Simulation summary

Li4TeO5 (space group P-1, No. 2), fluorine incorporated on the oxygen sublattice (F(O)) (site 5 of 5), 1 of 20 replaced
functional: HSE06
substitutional energy: -0.2 eV

MnFe2Ni2 (space group R-3m, No. 166)
functional: PBEsol+SOC
net spin moment: 2.0 μ_B/atom